First-principles data

HfTi5C5 (C2/m) by r2SCAN meta-GGA => reflectance (450 nm) 43 %, reflectance (550 nm) 44 %, reflectance (633 nm) 50 %, reflectance (650 nm) 51 %
AgAu7Ba2 (P-4m2) by r2SCAN meta-GGA => reflectance (450 nm) 37 %, reflectance (550 nm) 52 %, reflectance (633 nm) 53 %, reflectance (650 nm) 56 %
BaSc4Zn5 (P4/mmm) by r2SCAN meta-GGA => reflectance (450 nm) 51 %, reflectance (550 nm) 50 %, reflectance (633 nm) 51 %, reflectance (650 nm) 52 %
K2PdSe4V (Fddd) by r2SCAN+rVV10 => reflectance (450 nm) 28 %, reflectance (550 nm) 29 %, reflectance (633 nm) 28 %, reflectance (650 nm) 29 %
AsCo3 (Cmcm) by r2SCAN meta-GGA => reflectance (450 nm) 58 %, reflectance (550 nm) 60 %, reflectance (633 nm) 62 %, reflectance (650 nm) 63 %
Ba5Ag4In (P4/mmm) by r2SCAN meta-GGA => reflectance (450 nm) 55 %, reflectance (550 nm) 37 %, reflectance (633 nm) 31 %, reflectance (650 nm) 34 %
Al3Ca2Ru (R-3m) by r2SCAN meta-GGA => reflectance (450 nm) 56 %, reflectance (550 nm) 56 %, reflectance (633 nm) 55 %, reflectance (650 nm) 54 %
BaIn2Y (P4/mmm) by r2SCAN meta-GGA => reflectance (450 nm) 54 %, reflectance (550 nm) 61 %, reflectance (633 nm) 62 %, reflectance (650 nm) 62 %
In5Mg4Sn (P4/mmm) by r2SCAN meta-GGA => reflectance (450 nm) 85 %, reflectance (550 nm) 88 %, reflectance (633 nm) 89 %, reflectance (650 nm) 89 %
LaTe6Y (Amm2) by r2SCAN+rVV10 => reflectance (450 nm) 31 %, reflectance (550 nm) 45 %, reflectance (633 nm) 63 %, reflectance (650 nm) 64 %
Ag2Al4La3 (C2/m) by r2SCAN meta-GGA => reflectance (450 nm) 56 %, reflectance (550 nm) 56 %, reflectance (633 nm) 58 %, reflectance (650 nm) 58 %
MnPt5Ge (P4/mmm) by r2SCAN meta-GGA => reflectance (450 nm) 61 %, reflectance (550 nm) 60 %, reflectance (633 nm) 62 %, reflectance (650 nm) 61 %
Au4CuIn2Sr (R-3m) by r2SCAN meta-GGA => reflectance (450 nm) 61 %, reflectance (550 nm) 65 %, reflectance (633 nm) 73 %, reflectance (650 nm) 73 %
Mg11PdSr (C2/m) by r2SCAN meta-GGA => reflectance (450 nm) 77 %, reflectance (550 nm) 78 %, reflectance (633 nm) 78 %, reflectance (650 nm) 78 %
Mg3Ni4In (P4/mmm) by r2SCAN meta-GGA => reflectance (450 nm) 40 %, reflectance (550 nm) 47 %, reflectance (633 nm) 58 %, reflectance (650 nm) 59 %
Hf3ScZr3 (P63/m) by r2SCAN meta-GGA => reflectance (450 nm) 57 %, reflectance (550 nm) 59 %, reflectance (633 nm) 57 %, reflectance (650 nm) 56 %
Ga2IrNi9 (P4/mmm) by r2SCAN meta-GGA => reflectance (450 nm) 63 %, reflectance (550 nm) 67 %, reflectance (633 nm) 68 %, reflectance (650 nm) 68 %
PSc4Se2Te (P2/m) by r2SCAN meta-GGA => reflectance (450 nm) 25 %, reflectance (550 nm) 24 %, reflectance (633 nm) 30 %, reflectance (650 nm) 31 %
Sr2Rh2Ga3 (C2/m) by r2SCAN meta-GGA => reflectance (450 nm) 43 %, reflectance (550 nm) 45 %, reflectance (633 nm) 47 %, reflectance (650 nm) 48 %
Al4Au3CuLa2 (P-4m2) by r2SCAN meta-GGA => reflectance (450 nm) 51 %, reflectance (550 nm) 48 %, reflectance (633 nm) 52 %, reflectance (650 nm) 54 %
Hf3SiC2 (P63/mmc) by r2SCAN meta-GGA => reflectance (450 nm) 50 %, reflectance (550 nm) 52 %, reflectance (633 nm) 55 %, reflectance (650 nm) 55 %
Ag2Al2Y (P4/nmm) by r2SCAN meta-GGA => reflectance (450 nm) 44 %, reflectance (550 nm) 42 %, reflectance (633 nm) 57 %, reflectance (650 nm) 60 %
BaInSn (P63/mmc) by r2SCAN meta-GGA => reflectance (450 nm) 47 %, reflectance (550 nm) 50 %, reflectance (633 nm) 54 %, reflectance (650 nm) 54 %
Al3Au2Ba (C2/m) by r2SCAN meta-GGA => reflectance (450 nm) 57 %, reflectance (550 nm) 58 %, reflectance (633 nm) 63 %, reflectance (650 nm) 64 %